First-principles data

Task: estimate the HSE06 hybrid DFT result for monoclinic As3Be2PSi2 [C2].
Answer: calculated VBM–CBM gap 1.58 eV

Q: What does r2SCAN+D3(BJ)-ATM give for the (001) facet of orthorhombic MoSiTi [Pnma] (16.1 Å film)?
A: The work function φ is 4.43 eV.

Q: What does HSE06 hybrid DFT give for the (001) facet of tetragonal ordered Mg0.2Cd0.8O [I4/m] (9.2 Å film)?
A: The VBM depth below vacuum is 5.49 eV.

Q: What does HSE06 hybrid DFT give for the (10-10) facet of hexagonal Ga5RhZr3 [P-62m] (11.4 Å film)?
A: The calculated VBM–CBM gap is 0.00 eV.

Task: estimate the HSE06 hybrid DFT result for the O(i)× defect in monoclinic Ga9Ir2Y3 [C2/m] (28-atom cell).
Answer: average DOS within approximately ±0.4 eV of the Fermi level 0.204 states/eV per atom

Task: estimate the r2SCAN meta-GGA result for a neutral N interstitial in Ti4SnTe8 [R-3m] (26-atom cell).
Answer: maximum atomic displacement in the host lattice 1.826 angstrom

Task: estimate the optB88-vdW result for the (10-10) surface of RbTlI2 [R-3m] (7.2 Å film) (remark: doubtful: it includes the strain energy of another functional's geometry).
Answer: surface energy 0.30 J/m2

Task: estimate the r2SCAN meta-GGA result for tetragonal GeTiV [P4/nmm].
Answer: average DOS within approximately ±0.4 eV of the Fermi level 0.568 states/eV per atom

Q: What does vdW-DF-cx give for orthorhombic CoNiSi [Pnma]?
A: The average DOS within approximately ±0.4 eV of the Fermi level is 0.788 states/eV per atom.

Q: What does HSE06 hybrid DFT give for the P(As)× defect in hexagonal AsAu2PSr2 [P-6m2] (24-atom cell, from the pure elements) (remark: doubtful: it includes the strain energy of another functional's geometry)?
A: The energy of formation is 0.04 eV.

Task: estimate the DFT (PBEsol) result for the (11-20) surface of La2CoCuO6 [R-3] (8.2 Å film).
Answer: average DOS within approximately ±0.2 eV of the Fermi level 0.556 states/eV per atom, spin polarization around the Fermi energy -68.19 % and maximum atom-resolved spin moment 1.931 μB

Q: What does DFT (PBEsol) give for the Ta(Ti) defect in rhombohedral CoIrTi2 [R-3m] (1 in 16)?
A: The average DOS within approximately ±0.4 eV of the Fermi level is 0.881 states/eV per atom, the total magnetic moment per cell is 0.015 μB and the maximum atom-resolved spin moment is 1.184 μB.

Task: estimate the r2SCAN+SOC result for the Sb(Pd) defect in Cu3Au-type Cu3Pd (1 in 8) (remark: doubtful: it includes the strain energy of another functional's geometry).
Answer: energy of substitution 0.61 eV

Task: estimate the r2SCAN meta-GGA result for monoclinic Se3YZr [P21/m].
Answer: average volume per atom 24.3 A^3/atom

Q: What does r2SCAN+D3(BJ) give for the V(Sn)× defect (next to 6 Se) in trigonal SSe3SnTi [P3m1] (36-atom cell)?
A: The average outward relaxation of the first-neighbor shell around the defect is -0.080 angstrom and the maximum atomic displacement in the host lattice is 0.136 angstrom.

Q: What does DD-r2SCANH give for the V(B)× defect in cubic B3CsH3 [Fm-3m] (28-atom cell) (remark: doubtful)?
A: The calculated largest energy gap near the Fermi level is 3.263 eV.

Task: estimate the DFT (PBEsol) result for monoclinic Ag2In2S3Te [C2] (remark: doubtful: the gap is so narrow that the bands may be inverted).
Answer: hole effective mass (harmonic mean over directions) 0.115 m_0

Q: What does vdW-DF2 give for the Ta(Cd) defect in rock-salt CdSe (1 in 27) (remark: doubtful: it includes the strain energy of another functional's geometry)?
A: The energy of substitution is -0.04 eV.

Task: estimate the r2SCAN meta-GGA result for the Cu(Al) defect in L21 AlCo2Ta (1 in 8).
Answer: a-axis length 5.905 angstrom, avg. dopant–NN distance (8 neighbors) 2.592 angstrom and atomic volume change ΔΩ/Ω_0 -0.854 %

Q: What does r2SCAN meta-GGA give for a neutral S vacancy (site 1 of 6) in MgCdZn4S6 [P3m1] (36-atom cell, from the pure elements)?
A: The energy of formation is 4.12 eV.

Q: What does HSE06 hybrid DFT give for the Sc(La)× defect (site 2 of 2) in tetragonal La3ScY12 [P4/mmm] (32-atom cell, from the pure elements) (remark: doubtful: it includes the strain energy of another functional's geometry)?
A: The energy of formation is 0.09 eV.

Q: What does DFT (PBEsol) give for tetragonal Al8Co3Cu2Ni2Pt [I4mm]?
A: The magnetization M is 0.09 μB/atom.

Q: What does r2SCAN meta-GGA give for trigonal Cd5S2Te4Zn [P3m1]?
A: The a-axis length is 4.420 angstrom and the c lattice constant is 21.73 angstrom.

Q: What does DFT (PBEsol) give for the Mo(Ti) defect (site 1 of 7) in monoclinic C6N2Ti7W [Pm] (1 in 14)?
A: The average DOS within approximately ±0.4 eV of the Fermi level is 0.332 states/eV per atom.

Task: estimate the HSE06 hybrid DFT result for the (100) facet of tetragonal FNbO3Rb2 [I4mm] (4.0 Å film).
Answer: electron affinity (EA) 0.83 eV

Task: estimate the DFT-LDA result for the (100) facet of tetragonal O4SnZr [I-4m2] (9.9 Å film).
Answer: VBM depth below vacuum 6.67 eV

Q: What does LAK give for Ru5Pt3Al8 [Pm-3m]?
A: The refractive index at 193 nm is 2.375 and the extinction coefficient k at 193 nm is 1.431.

Task: estimate the HSE06 hybrid DFT result for the (001) facet of orthorhombic As2La3P [Immm] (19.3 Å film) (remark: doubtful: this k-mesh is coarse for a metal).
Answer: work function φ 3.54 eV

Task: estimate the HSE06 hybrid DFT result for the (10-10) facet of hexagonal AsHf6Sb2 [P-62m] (6.5 Å film).
Answer: calculated VBM–CBM gap 0.00 eV

Task: estimate the HISS result for the (010) facet of orthorhombic Sc2Te3 [Immm] (14.4 Å film).
Answer: calculated VBM–CBM gap 1.39 eV

Q: What does optB86b-vdW give for the (11-20) facet of ilmenite-type CaO3Sn (11.0 Å film) (remark: doubtful: it includes the strain energy of another functional's geometry)?
A: The surface energy is 1.34 J/m2.

Q: What does HSE06 hybrid DFT give for the (11-20) facet of trigonal Cd2CsNaSb2 [P-3m1] (9.7 Å film) (remark: doubtful: this k-mesh is coarse for a metal)?
A: The VBM depth below vacuum is 3.77 eV.